Computed values

AuAlSiSe4 (I-4)
functional: LDA
heat of formation: -0.45 eV atom⁻¹

Rb2GeH5F (I4mm)
functional: PET-MAD-S 1.6 (machine-learned potential)
heat of formation: -0.57 eV atom⁻¹

Tl2SnSeTe (P2_1/m)
functional: r²SCAN
heat of formation: -0.39 eV atom⁻¹

V2Au3Zn (P4/mmm)
functional: SOGGA11
remark: not the ground state; doubtful
heat of formation: -0.12 eV atom⁻¹

Lu2SiSe (R-3m)
functional: GGA-PBEsol
heat of formation: -1.24 eV atom⁻¹

Ru2CoSn (F-43m)
functional: RPA@PBEsol
remark: doubtful: it includes the strain energy of another functional's geometry
heat of formation: 0.21 eV atom⁻¹

MgAg2SiTeSe3 (Cm)
functional: r²SCAN
heat of formation: -0.53 eV atom⁻¹

Fe2PtNiSi4 (Amm2)
functional: PET-OMat-S (machine-learned potential)
heat of formation: -0.39 eV atom⁻¹

orthorhombic Cu2GeSe3 (Imm2)
functional: GGA-PBEsol
heat of formation: -0.23 eV atom⁻¹
lab value: formation enthalpy = -173.9 kJ/mol (298 K, EMF)

Mg3Pt3Cu2 (Immm)
functional: GGA-PBEsol
heat of formation: -0.54 eV atom⁻¹

HfZr2SiC4 (P3m1)
functional: GGA-PBEsol
heat of formation: -0.15 eV atom⁻¹

CsAuBr2 (P4/nmm)
functional: HSE
heat of formation: -1.01 eV atom⁻¹

MnTiCl6 (R-3)
functional: LDA
remark: doubtful: it includes the strain energy of another functional's geometry
heat of formation: -1.45 eV atom⁻¹

K2ThCu2S4 (C2/m)
functional: GGA-PBEsol
heat of formation: -1.26 eV atom⁻¹

Mn6C (P-31m)
functional: MACE-MPA-0 (machine-learned potential)
heat of formation: -0.04 eV atom⁻¹

Ga4Al3PAs6 (R3m)
functional: GGA-PBEsol
heat of formation: -0.38 eV atom⁻¹